Relaxed structures from a DFT study of W substituting for Ti at the coincidence interface of C54 TiSi2(001) with Ru(0001)

They can include metastable forms and reference structures, such as a clean host or a free molecule. Learned potentials proposed many of the starting structures, and made any amorphous part.

A periodic cell (Ru48Si56Ti27W), relaxed in r2SCAN with the first 24 atoms held:
132
Lattice="9.5153 0 0 4.7153 8.2648 0 -1.969 -2.0813 23.2306" pbc="T T T"
Ru 2.445 -1.379 18.909
Ru 7.202 -1.379 18.909
Ru 4.803 2.753 18.909
Ru 9.56 2.753 18.909
Ru 0.071 0.02 18.952
Ru 4.828 0.02 18.952
Ru 2.451 1.391 18.99
Ru 7.209 1.391 18.99
Ru 2.429 4.152 18.952
Ru 7.186 4.152 18.952
Ru 4.808 5.523 18.99
Ru 9.566 5.523 18.99
Si -0.658 -1.303 20.881
Si 4.1 -1.303 20.881
Si 1.756 -0.006 20.886
Si 6.514 -0.006 20.886
Si 1.7 2.829 20.881
Si 6.458 2.829 20.881
Si 4.114 4.127 20.886
Si 8.872 4.127 20.886
Ti 4.128 1.396 21.057
Ti 8.885 1.396 21.057
Ti 6.485 5.529 21.057
Ti 11.243 5.529 21.057
Si 0.186 0.095 2.029
Si 4.945 0.092 2.03
Ti 2.603 1.49 2.043
Ti 7.358 1.49 2.043
Si 5.014 2.89 2.036
Si 9.773 2.887 2.035
Si 2.544 4.227 2.034
Si 7.302 4.228 2.03
Ti 4.958 5.623 2.04
Ti 9.717 5.621 2.04
Si 7.372 7.019 2.036
Si 12.13 7.02 2.04
Si 3.827 0.816 4.169
Si 8.586 0.818 4.169
Si 1.373 2.163 4.168
Si 6.131 2.164 4.17
Ti 3.78 3.555 4.174
Ti 8.536 3.557 4.166
Si 6.182 4.951 4.166
Si 10.941 4.952 4.169
Si 3.733 6.294 4.169
Si 8.491 6.292 4.165
Ti 6.135 7.687 4.167
Ti 10.89 7.689 4.175
Si 1.455 0.831 6.295
Si 6.242 0.837 6.31
Si 3.721 2.143 6.311
Si 8.506 2.153 6.3
Ti 6.158 3.552 6.297
Ti 10.917 3.556 6.3
Si 3.814 4.959 6.302
Si 8.568 4.967 6.29
Si 6.112 6.279 6.296
Si 10.865 6.287 6.308
Ti 8.517 7.695 6.294
Ti 13.276 7.692 6.3
Si 2.58 0.07 8.42
Si 7.347 0.058 8.432
Si 2.613 2.909 8.438
Si 7.379 2.905 8.43
Si 4.939 4.193 8.425
Si 9.693 4.204 8.42
Si 4.981 7.031 8.428
Si 9.735 7.043 8.43
W 4.987 1.488 8.457
Ti 9.737 1.485 8.466
Ti 7.341 5.619 8.455
Ti 12.098 5.616 8.462
Ti 2.512 1.479 10.506
Ti 7.281 1.488 10.508
Ti 4.865 5.617 10.504
Ti 9.624 5.621 10.502
Si 0.121 0.113 10.679
Si 4.867 0.107 10.665
Si 4.91 2.8 10.675
Si 9.672 2.797 10.682
Si 2.471 4.248 10.675
Si 7.23 4.252 10.677
Si 7.266 6.929 10.679
Si 12.019 6.923 10.678
Ru 1.661 0.012 12.568
Ru 6.413 0.011 12.555
Ru 4.016 1.376 12.638
Ru 8.768 1.377 12.65
Ru 1.648 2.757 12.609
Ru 6.404 2.755 12.603
Ru 4.015 4.146 12.567
Ru 8.776 4.146 12.569
Ru 4.007 6.886 12.611
Ru 8.761 6.883 12.618
Ru 6.367 5.51 12.656
Ru 11.123 5.509 12.655
Ru 0.071 0.01 14.749
Ru 4.829 0.009 14.746
Ru 2.433 1.382 14.723
Ru 7.188 1.38 14.721
Ru 4.807 2.756 14.742
Ru 9.567 2.756 14.745
Ru 2.429 4.14 14.749
Ru 7.186 4.141 14.747
Ru 4.789 5.512 14.725
Ru 9.547 5.514 14.727
Ru 7.165 6.89 14.747
Ru 11.923 6.891 14.742
Ru -0.716 -1.374 16.812
Ru 4.042 -1.372 16.812
Ru 1.662 0.007 16.812
Ru 6.418 0.007 16.81
Ru 4.018 1.38 16.835
Ru 8.774 1.38 16.837
Ru 1.643 2.758 16.813
Ru 6.399 2.758 16.81
Ru 4.019 4.138 16.811
Ru 8.776 4.139 16.811
Ru 6.375 5.512 16.838
Ru 11.134 5.513 16.837
Si 0.577 -1.973 23.147
Si 5.334 -1.974 23.147
Ti 2.999 -0.588 23.105
Ti 7.757 -0.588 23.103
Si 0.664 0.792 23.136
Si 5.421 0.792 23.136
Si 2.934 2.159 23.146
Si 7.691 2.159 23.145
Ti 5.357 3.544 23.103
Ti 10.114 3.544 23.105
Si 3.023 4.924 23.134
Si 7.78 4.925 23.136

A periodic cell (Ru48Si56Ti27W), relaxed in r2SCAN with the first 24 atoms held:
132
Lattice="9.5153 0 0 4.7153 8.2648 0 -1.969 -2.0813 23.2306" pbc="T T T"
Ru 2.445 -1.379 18.909
Ru 7.202 -1.379 18.909
Ru 4.803 2.753 18.909
Ru 9.56 2.753 18.909
Ru 0.071 0.02 18.952
Ru 4.828 0.02 18.952
Ru 2.451 1.391 18.99
Ru 7.209 1.391 18.99
Ru 2.429 4.152 18.952
Ru 7.186 4.152 18.952
Ru 4.808 5.523 18.99
Ru 9.566 5.523 18.99
Si -0.658 -1.303 20.881
Si 4.1 -1.303 20.881
Si 1.756 -0.006 20.886
Si 6.514 -0.006 20.886
Si 1.7 2.829 20.881
Si 6.458 2.829 20.881
Si 4.114 4.127 20.886
Si 8.872 4.127 20.886
Ti 4.128 1.396 21.057
Ti 8.885 1.396 21.057
Ti 6.485 5.529 21.057
Ti 11.243 5.529 21.057
Si 0.177 0.089 2.026
Si 4.936 0.089 2.025
Ti 2.592 1.483 2.036
Ti 7.35 1.483 2.036
Si 5.005 2.88 2.032
Si 9.764 2.881 2.033
Si 2.534 4.222 2.026
Si 7.294 4.221 2.025
Ti 4.95 5.616 2.036
Ti 9.707 5.616 2.035
Si 7.364 7.012 2.032
Si 12.121 7.012 2.031
Si 3.809 0.807 4.162
Si 8.568 0.809 4.162
Si 1.365 2.149 4.162
Si 6.123 2.15 4.161
Ti 3.765 3.544 4.163
Ti 8.523 3.544 4.164
Si 6.166 4.939 4.161
Si 10.925 4.941 4.162
Si 3.724 6.283 4.158
Si 8.48 6.281 4.161
Ti 6.122 7.677 4.162
Ti 10.88 7.676 4.162
Si 1.438 0.82 6.295
Si 6.195 0.82 6.293
Si 3.738 2.131 6.295
Si 8.497 2.136 6.301
Ti 6.15 3.542 6.283
Ti 10.898 3.544 6.283
Si 3.786 4.952 6.286
Si 8.553 4.952 6.293
Si 6.101 6.27 6.287
Si 10.845 6.271 6.295
Ti 8.503 7.679 6.284
Ti 13.253 7.679 6.279
Si 7.31 0.047 8.41
Si 2.57 0.051 8.421
Si 2.6 2.889 8.419
Si 7.375 2.889 8.429
Si 4.887 4.137 8.385
Si 9.672 4.183 8.412
Ti 12.087 5.602 8.45
Si 9.723 7.022 8.421
Si 4.972 7.063 8.387
Ti 4.963 1.457 8.463
Ti 9.73 1.481 8.464
Ti 7.299 5.601 8.456
W 4.918 5.599 10.37
Ti 2.514 1.478 10.514
Ti 7.272 1.456 10.513
Ti 9.604 5.601 10.503
Si 0.149 0.041 10.67
Si 4.872 0.109 10.685
Si 4.931 2.845 10.668
Si 9.668 2.78 10.687
Si 7.171 4.242 10.68
Si 2.518 4.261 10.682
Si 7.189 6.913 10.683
Si 12.066 6.887 10.689
Ru 1.67 0.032 12.599
Ru 6.432 0.013 12.569
Ru 8.78 1.372 12.647
Ru 1.662 2.766 12.609
Ru 6.413 2.753 12.617
Ru 4.038 4.167 12.599
Ru 8.774 4.151 12.553
Ru 11.13 5.517 12.642
Ru 4.033 6.871 12.643
Ru 8.76 6.894 12.589
Ru 4.021 1.393 12.656
Ru 6.355 5.523 12.694
Ru 4.832 0.011 14.741
Ru 2.443 1.39 14.734
Ru 7.199 1.383 14.728
Ru 4.813 2.759 14.75
Ru 9.567 2.764 14.737
Ru 9.55 5.518 14.719
Ru 11.925 6.892 14.746
Ru 0.073 0.019 14.753
Ru 7.197 4.141 14.75
Ru 2.429 4.15 14.751
Ru 4.791 5.516 14.753
Ru 7.177 6.897 14.751
Ru -0.717 -1.367 16.817
Ru 4.045 -1.371 16.809
Ru 1.664 0.012 16.814
Ru 6.42 0.008 16.808
Ru 4.022 1.382 16.837
Ru 8.779 1.384 16.836
Ru 1.642 2.763 16.809
Ru 6.403 2.759 16.814
Ru 4.018 4.136 16.816
Ru 8.78 4.142 16.808
Ru 6.382 5.514 16.837
Ru 11.132 5.515 16.84
Si 0.572 -1.978 23.143
Si 5.329 -1.979 23.143
Ti 2.995 -0.593 23.101
Ti 7.752 -0.593 23.101
Si 0.659 0.787 23.133
Si 5.417 0.787 23.133
Si 2.929 2.154 23.142
Si 7.687 2.153 23.143
Ti 5.353 3.539 23.1
Ti 10.109 3.539 23.1
Si 3.017 4.92 23.132
Si 7.775 4.92 23.133

A slab (Ru48Si56Ti27W), relaxed in r2SCAN with the first 24 atoms held:
132
Lattice="9.5153 0 0 4.7153 8.2648 0 0 0 34.15" pbc="T T F"
Ru 4.803 2.753 12.722
Ru 9.56 2.753 12.722
Ru 7.16 6.886 12.722
Ru 11.917 6.886 12.722
Ru 0.071 0.02 12.765
Ru 4.828 0.02 12.765
Ru 2.451 1.391 12.802
Ru 7.209 1.391 12.802
Ru 2.429 4.152 12.765
Ru 7.186 4.152 12.765
Ru 4.808 5.523 12.802
Ru 9.566 5.523 12.802
Si 1.7 2.829 14.694
Si 6.458 2.829 14.694
Si 4.114 4.127 14.698
Si 8.872 4.127 14.698
Si 4.057 6.962 14.694
Si 8.815 6.962 14.694
Si 6.471 8.259 14.698
Si 11.229 8.259 14.698
Ti 4.128 1.396 14.869
Ti 8.885 1.396 14.869
Ti 6.485 5.529 14.869
Ti 11.243 5.529 14.869
Ru 1.663 0.003 6.504
Ru 6.421 0.003 6.504
Ru 4.032 1.383 6.506
Ru 8.789 1.383 6.506
Ru 1.649 2.764 6.504
Ru 6.407 2.764 6.504
Ru 4.021 4.136 6.504
Ru 8.778 4.136 6.504
Ru 6.389 5.515 6.506
Ru 11.147 5.515 6.506
Ru 4.007 6.897 6.504
Ru 8.764 6.897 6.504
Ru 0.073 0.011 8.525
Ru 4.83 0.011 8.525
Ru 2.445 1.387 8.525
Ru 7.203 1.387 8.525
Ru 4.816 2.761 8.523
Ru 9.574 2.761 8.523
Ru 2.431 4.144 8.525
Ru 7.188 4.143 8.525
Ru 4.803 5.519 8.525
Ru 9.561 5.519 8.525
Ru 7.174 6.893 8.523
Ru 11.931 6.894 8.523
Ru 1.664 0.004 10.619
Ru 6.421 0.004 10.62
Ru 4.026 1.385 10.639
Ru 8.784 1.384 10.639
Ru 1.639 2.765 10.62
Ru 6.397 2.765 10.62
Ru 4.021 4.136 10.62
Ru 8.779 4.136 10.619
Ru 6.384 5.517 10.639
Ru 11.142 5.517 10.639
Ru 3.996 6.897 10.62
Ru 8.754 6.897 10.62
Si 0.665 0.798 16.948
Si 5.423 0.797 16.946
Ti 5.359 3.55 16.914
Ti 10.117 3.55 16.918
Si 3.024 4.929 16.946
Si 7.781 4.931 16.947
Ti 7.717 7.683 16.918
Ti 12.474 7.683 16.913
Si 2.936 2.163 16.958
Si 7.693 2.165 16.958
Si 5.293 6.297 16.957
Si 10.051 6.296 16.959
Si 3.046 0.811 19.082
Si 7.803 0.81 19.071
Si 5.335 2.153 19.069
Si 10.094 2.151 19.076
Ti 2.99 3.545 19.085
Ti 7.75 3.546 19.085
Si 5.405 4.941 19.075
Si 10.161 4.942 19.083
Si 7.693 6.283 19.076
Si 12.452 6.283 19.064
Ti 5.35 7.678 19.087
Ti 10.106 7.679 19.087
Si 4.159 0.087 21.215
Si 8.918 0.086 21.204
Ti 1.809 1.479 21.217
Ti 6.569 1.478 21.2
Si 4.217 2.871 21.209
Si 8.972 2.87 21.212
Si 6.518 4.215 21.209
Si 11.279 4.216 21.212
Ti 4.163 5.609 21.2
Ti 8.923 5.608 21.217
Si 6.576 7 21.215
Si 11.332 7 21.204
Si 1.802 0.066 23.35
Si 6.484 0.076 23.32
Ti 4.184 1.49 23.344
Ti 8.947 1.456 23.334
Si 1.815 2.894 23.346
Si 6.615 2.868 23.326
Si 4.12 4.217 23.325
Si 8.92 4.191 23.345
Ti 6.551 5.597 23.345
Ti 11.304 5.63 23.334
Si 4.251 7.009 23.321
Si 8.933 7.019 23.35
Ti 5.367 3.542 25.44
W 12.482 7.675 25.4
Si 0.646 0.764 25.474
Si 5.414 0.852 25.485
Si 7.722 2.099 25.48
Si 2.96 2.193 25.473
Ti 10.125 3.542 25.548
Si 7.775 4.891 25.473
Si 3.013 4.985 25.48
Si 5.32 6.232 25.485
Si 10.088 6.319 25.473
Ti 7.725 7.674 25.56
Si 3.007 1.038 27.618
Si 10.106 1.921 27.631
Ti 7.831 3.44 27.591
Ti 2.906 3.644 27.591
Si 10.144 5.162 27.63
Si 7.728 6.047 27.618
Ti 5.422 7.581 27.587
Ti 10.026 7.766 27.586
Si 7.838 0.624 27.665
Si 5.305 2.299 27.679
Si 5.433 4.781 27.68
Si 12.41 6.461 27.665

A slab (Ru48Si56Ti27W), relaxed in r2SCAN with the first 24 atoms held:
132
Lattice="9.5153 0 0 4.7153 8.2648 0 0 0 34.15" pbc="T T F"
Ru 4.803 2.753 12.722
Ru 9.56 2.753 12.722
Ru 7.16 6.886 12.722
Ru 11.917 6.886 12.722
Ru 0.071 0.02 12.765
Ru 4.828 0.02 12.765
Ru 2.451 1.391 12.802
Ru 7.209 1.391 12.802
Ru 2.429 4.152 12.765
Ru 7.186 4.152 12.765
Ru 4.808 5.523 12.802
Ru 9.566 5.523 12.802
Si 1.7 2.829 14.694
Si 6.458 2.829 14.694
Si 4.114 4.127 14.698
Si 8.872 4.127 14.698
Si 4.057 6.962 14.694
Si 8.815 6.962 14.694
Si 6.471 8.259 14.698
Si 11.229 8.259 14.698
Ti 4.128 1.396 14.869
Ti 8.885 1.396 14.869
Ti 6.485 5.529 14.869
Ti 11.243 5.529 14.869
Ru 1.663 0.003 6.504
Ru 6.421 0.003 6.504
Ru 4.032 1.383 6.506
Ru 8.79 1.382 6.506
Ru 1.649 2.764 6.504
Ru 6.407 2.764 6.504
Ru 4.021 4.136 6.504
Ru 8.779 4.136 6.504
Ru 6.39 5.515 6.506
Ru 11.147 5.515 6.506
Ru 4.007 6.897 6.504
Ru 8.765 6.897 6.504
Ru 0.073 0.011 8.525
Ru 4.831 0.011 8.526
Ru 2.445 1.387 8.525
Ru 7.203 1.387 8.525
Ru 4.816 2.761 8.523
Ru 9.574 2.761 8.523
Ru 2.431 4.144 8.525
Ru 7.188 4.143 8.526
Ru 4.803 5.519 8.525
Ru 9.561 5.519 8.525
Ru 7.174 6.893 8.523
Ru 11.931 6.894 8.523
Ru 1.664 0.004 10.62
Ru 6.421 0.004 10.62
Ru 4.026 1.385 10.639
Ru 8.784 1.384 10.639
Ru 1.639 2.765 10.62
Ru 6.396 2.765 10.62
Ru 4.021 4.136 10.619
Ru 8.779 4.136 10.62
Ru 6.384 5.517 10.639
Ru 11.142 5.517 10.639
Ru 3.997 6.897 10.62
Ru 8.754 6.897 10.62
Si 0.666 0.798 16.947
Si 5.424 0.796 16.947
Ti 5.359 3.55 16.915
Ti 10.117 3.55 16.916
Si 3.024 4.93 16.946
Si 7.782 4.928 16.947
Ti 7.717 7.682 16.916
Ti 12.474 7.682 16.915
Si 2.935 2.164 16.959
Si 7.694 2.163 16.958
Si 5.293 6.297 16.958
Si 10.051 6.296 16.959
Si 3.043 0.811 19.075
Si 7.807 0.809 19.078
Si 5.338 2.151 19.069
Si 10.091 2.151 19.076
Ti 2.99 3.546 19.085
Ti 7.752 3.544 19.085
Si 5.402 4.941 19.076
Si 10.164 4.942 19.083
Si 7.697 6.281 19.068
Si 12.449 6.283 19.071
Ti 5.349 7.677 19.087
Ti 10.108 7.678 19.087
Si 4.16 0.088 21.202
Si 8.917 0.084 21.215
Ti 1.813 1.484 21.214
Ti 6.568 1.473 21.207
Si 4.217 2.871 21.203
Si 8.975 2.871 21.219
Si 6.519 4.215 21.203
Si 11.277 4.215 21.218
Ti 4.165 5.613 21.207
Ti 8.92 5.602 21.214
Si 6.575 6.997 21.202
Si 11.334 7.002 21.215
Si 1.74 0.065 23.311
Ti 4.188 1.47 23.329
Si 6.601 2.884 23.309
Si 4.136 4.2 23.309
Ti 6.549 5.615 23.329
Ti 11.307 5.611 23.35
Si 8.996 7.019 23.312
Si 6.552 0.076 23.357
Ti 8.946 1.475 23.35
Si 1.828 2.873 23.371
Si 8.909 4.211 23.37
Si 4.185 7.008 23.358
Ti 5.368 3.542 25.437
W 7.726 7.675 25.404
Si 0.641 0.75 25.469
Si 5.407 0.858 25.483
Si 2.978 2.096 25.489
Si 7.738 2.204 25.466
Si 2.998 4.88 25.466
Si 7.758 4.989 25.489
Si 5.329 6.226 25.483
Si 10.096 6.334 25.468
Ti 10.126 3.542 25.566
Ti 12.484 7.674 25.563
Si 7.792 1.042 27.606
Si 10.149 1.899 27.622
Ti 2.899 3.453 27.586
Ti 7.837 3.631 27.586
Si 10.103 5.185 27.621
Si 12.462 6.041 27.607
Ti 5.273 7.583 27.578
Ti 10.181 7.765 27.578
Si 3.006 0.633 27.661
Si 5.35 2.289 27.672
Si 5.385 4.793 27.673
Si 7.734 6.452 27.661

A slab (Ru48Si56Ti27W), relaxed in r2SCAN with the first 24 atoms held:
132
Lattice="9.5153 0 0 4.7153 8.2648 0 0 0 34.15" pbc="T T F"
Ru 4.803 2.753 12.722
Ru 9.56 2.753 12.722
Ru 7.16 6.886 12.722
Ru 11.917 6.886 12.722
Ru 0.071 0.02 12.765
Ru 4.828 0.02 12.765
Ru 2.451 1.391 12.802
Ru 7.209 1.391 12.802
Ru 2.429 4.152 12.765
Ru 7.186 4.152 12.765
Ru 4.808 5.523 12.802
Ru 9.566 5.523 12.802
Si 1.7 2.829 14.694
Si 6.458 2.829 14.694
Si 4.114 4.127 14.698
Si 8.872 4.127 14.698
Si 4.057 6.962 14.694
Si 8.815 6.962 14.694
Si 6.471 8.259 14.698
Si 11.229 8.259 14.698
Ti 4.128 1.396 14.869
Ti 8.885 1.396 14.869
Ti 6.485 5.529 14.869
Ti 11.243 5.529 14.869
Ru 1.663 0.003 6.504
Ru 6.421 0.004 6.504
Ru 4.032 1.383 6.506
Ru 8.79 1.383 6.506
Ru 1.649 2.764 6.504
Ru 6.407 2.764 6.504
Ru 4.021 4.136 6.504
Ru 8.779 4.136 6.504
Ru 6.39 5.515 6.506
Ru 11.147 5.515 6.506
Ru 4.007 6.897 6.504
Ru 8.765 6.897 6.504
Ru 0.073 0.011 8.525
Ru 4.831 0.011 8.525
Ru 2.446 1.387 8.524
Ru 7.203 1.387 8.524
Ru 4.816 2.761 8.523
Ru 9.574 2.761 8.523
Ru 2.431 4.144 8.525
Ru 7.188 4.144 8.525
Ru 4.803 5.519 8.525
Ru 9.561 5.519 8.524
Ru 7.174 6.894 8.523
Ru 11.931 6.894 8.523
Ru 1.663 0.004 10.62
Ru 6.421 0.004 10.619
Ru 4.026 1.385 10.639
Ru 8.784 1.385 10.639
Ru 1.639 2.765 10.62
Ru 6.397 2.765 10.62
Ru 4.021 4.136 10.62
Ru 8.779 4.136 10.619
Ru 6.384 5.517 10.639
Ru 11.142 5.517 10.639
Ru 3.996 6.897 10.62
Ru 8.754 6.897 10.62
Si 0.665 0.798 16.948
Si 5.423 0.797 16.946
Ti 10.117 3.55 16.918
Ti 5.358 3.55 16.913
Si 3.024 4.93 16.946
Si 7.781 4.93 16.948
Ti 7.717 7.681 16.918
Ti 12.474 7.683 16.915
Si 2.935 2.163 16.958
Si 7.693 2.164 16.958
Si 5.293 6.296 16.959
Si 10.051 6.294 16.959
Si 3.047 0.809 19.083
Si 7.804 0.809 19.077
Si 5.336 2.152 19.067
Si 10.091 2.151 19.078
Ti 2.99 3.546 19.084
Ti 7.749 3.545 19.087
Si 5.407 4.941 19.077
Si 10.159 4.942 19.083
Si 7.693 6.282 19.079
Si 12.45 6.284 19.069
Ti 5.35 7.678 19.088
Ti 10.106 7.678 19.084
Si 4.166 0.081 21.212
Si 8.922 0.085 21.213
Ti 1.809 1.475 21.219
Ti 6.564 1.479 21.206
Si 4.212 2.871 21.202
Si 8.971 2.868 21.217
Si 6.522 4.213 21.214
Si 11.283 4.216 21.21
Ti 4.165 5.609 21.205
Ti 8.925 5.608 21.224
Si 6.569 7 21.218
Si 11.329 7.008 21.206
Si 6.526 0.079 23.333
Ti 4.199 1.484 23.324
Ti 8.943 1.467 23.347
Si 1.817 2.886 23.341
Si 6.609 2.876 23.339
Si 4.144 4.205 23.324
Ti 6.558 5.601 23.343
Ti 11.296 5.626 23.321
Si 4.206 7.006 23.331
Si 1.807 0.063 23.354
Si 8.912 4.196 23.356
Si 8.936 7.022 23.361
Si 2.947 2.097 25.423
Si 3.034 5.035 25.417
Si 0.648 0.773 25.478
Si 5.415 0.837 25.479
Si 7.722 2.114 25.5
Ti 5.348 3.545 25.472
Ti 10.151 3.559 25.537
Si 7.772 4.87 25.486
Si 5.34 6.251 25.488
Si 10.07 6.316 25.483
Ti 12.494 7.686 25.454
Ti 7.723 7.647 25.559
W 2.905 3.59 27.35
Si 10.201 1.996 27.616
Ti 7.639 3.435 27.634
Si 7.822 6.024 27.611
Ti 5.469 7.621 27.609
Ti 10.134 7.792 27.62
Si 7.919 0.662 27.67
Si 3.067 0.998 27.658
Si 5.196 4.894 27.69
Si 10.323 5.181 27.652
Si 12.566 6.344 27.697
Si 5.146 2.349 27.767
